Simulation summary

Task: estimate the PBEsol (partly with r2SCAN force constants) + T-matrix and Boltzmann transport result for beryllium at the gallium position in rhombohedral ZnInGaO4 in No. 160 (ordered host, 1×10²⁰ defects per cm³ in charge state +1, excluding free-carrier scattering) (remark: the same calculation in r2SCAN missed its lab check on dopants that give free carriers; the defect's scattering is probably a little low; the real, disordered material conducts heat much less well).
Answer: mean phonon relaxation rate due to defect scattering at 0.5 THz 0.033 ns⁻¹, mean phonon relaxation rate due to defect scattering at 1 THz 0.51 ns⁻¹, mean phonon relaxation rate due to defect scattering at 1.5 THz 3.8 ns⁻¹, mean phonon relaxation rate due to defect scattering at 2 THz 67 ns⁻¹, mean phonon relaxation rate due to defect scattering at 3 THz 91 ns⁻¹ and mean phonon relaxation rate due to defect scattering at 4 THz 67 ns⁻¹